| compound | case | theory | remark | result |
|---|---|---|---|---|
| reaction of Al(N(CH₃)₂)2* with CuI* to form Al(N(CH₃)₂)2I* and Cu* on aluminum-terminated θ-CuAl₂(001) | - | harmonic transition-state theory on r2SCAN+rVV10//rev-vdW-DF2 | the same calculation in rev-vdW-DF2 missed its lab check on barriers; the surface itself rearranges | log₁₀(k_−1/s⁻¹), reverse step, per site with θ = 1 for each reacting adsorbate, T = 300 °C 4.7 |
| H₂O* + O* → 2 OH* on the W(110) surface | - | harmonic transition-state theory on RPBE//rev-vdW-DF2 | - | log₁₀(k_−1/s⁻¹), reverse step, per site with θ = 1 for each reacting adsorbate, T = 300 °C 10.6 |
| NH₃* dissociation to NH₂* + H* on O/Mo(110) with 10.7 O atoms/nm² | slab cell with a surface area of 1.12 nm² | harmonic transition-state theory on RPBE//rev-vdW-DF2 | the layer rearranges into a lower form than its reference; the layer has a lower arrangement that the search missed; the barrier may be too high, as the path starts above the reactants' lowest state | log₁₀(k_−1/s⁻¹), reverse step, per site with θ = 1 for each reacting adsorbate, T = 300 °C 0.6 |
| reaction TiCl4* + Si* → TiCl3* + SiCl* on Si-terminated C54-TiSi2(111) | - | harmonic transition-state theory on optB88-vdW//rev-vdW-DF2 | the same calculation in rev-vdW-DF2 missed its lab check on barriers | log₁₀(k_−1/s⁻¹), reverse step, per site with θ = 1 for each reacting adsorbate, T = 300 °C 6.0 |
| reaction Rh(EtCp)(cod)* → Rh(cod)* + (EtCp)* on Rh(211) | cod: 1,5-cyclooctadiene | harmonic transition-state theory on RPBE//rev-vdW-DF2 | the barrier may be far too high, as the path may not begin at the reactant's lowest pose | log₁₀(k_−1/s⁻¹), reverse step, per site with θ = 1 for each reacting adsorbate, T = 300 °C -11.5; log10 of the reactive uptake coefficient per gas-surface collision at T = 300 °C -10.8 |
| the reaction Ru(EtCp)(dmpd)* → Ru(cyclo[C(CHCH3)CHCHCHCH])(dmpd)* + H* on Ru(0001) | dmpd: 2,4-dimethylpentadienyl | harmonic transition-state theory on optB88-vdW//rev-vdW-DF2 | the same calculation in rev-vdW-DF2 missed its lab check on barriers | log₁₀(k_−1/s⁻¹), reverse step, per site with θ = 1 for each reacting adsorbate, T = 300 °C -12.3; log10 of the reactive uptake coefficient per gas-surface collision at T = 300 °C 0.0 |
| the reaction AlH3F* → AlH3* + F* on Al-terminated γ-TiAl(110) | - | harmonic transition-state theory on rev-vdW-DF2 | this method missed its lab check on barriers; the barrier may be far too high, as the path may not begin at the reactant's lowest pose | log₁₀(k_−1/s⁻¹), reverse step, per site with θ = 1 for each reacting adsorbate, T = 300 °C 9.7 |
| SiFI* → SiF* + I* on Ni/Si-terminated NiSi(111) | - | harmonic transition-state theory on optB88-vdW//rev-vdW-DF2 | the same calculation in rev-vdW-DF2 missed its lab check on barriers; the saddle has no imaginary mode on a rigid slab; the surface itself rearranges; the saddle is mainly another motion than the bond's breaking | log₁₀(k_−1/s⁻¹), reverse step, per site with θ = 1 for each reacting adsorbate, T = 300 °C 4.7 |
| decomposition of adsorbed MoF₄ to adsorbed MoF₃ and adsorbed F on the silicon-terminated (101̄1) face of hexagonal MoSi₂ | - | harmonic transition-state theory on r2SCAN+rVV10//rev-vdW-DF2 | the same calculation in rev-vdW-DF2 missed its lab check on barriers; the surface itself rearranges; a bond is so stretched that an adsorbate may be little more than its pieces | log₁₀(k_−1/s⁻¹), reverse step, per site with θ = 1 for each reacting adsorbate, T = 300 °C -0.8 |
| elementary step CH₃C(CH₃)NH* + * → CH₃C(CH₃)N* + H* on Al₃Ta(110) with Al termination | - | harmonic transition-state theory on optB88-vdW//rev-vdW-DF2 | the same calculation in rev-vdW-DF2 missed its lab check on barriers; a structure isn't fully relaxed; the program warned about an electronic state; a lower minimum than the products' lies just after the saddle | log₁₀(k_−1/s⁻¹), reverse step, per site with θ = 1 for each reacting adsorbate, T = 300 °C 0.8 |
| the reaction O2* → 2 O* on Ir(111) precovered with 1.9 acac per nm² | 1.61 nm² cell, acac: acetylacetonate | harmonic transition-state theory on rev-vdW-DF2 | this method missed its lab check on clean surfaces' barriers; the barrier may be too high, as the path starts above the reactants' lowest state | log₁₀(k_−1/s⁻¹), reverse step, per site with θ = 1 for each reacting adsorbate, T = 300 °C -7.9 |
| the reaction Al(CH3)3Cl* → Al(CH3)2Cl* + CH3* on Al-terminated RuAl(100) | - | harmonic transition-state theory on optB88-vdW//rev-vdW-DF2 | the same calculation in rev-vdW-DF2 missed its lab check on barriers; only an estimate, as no saddle converged | log₁₀(k_−1/s⁻¹), reverse step, per site with θ = 1 for each reacting adsorbate, T = 300 °C 6.9 |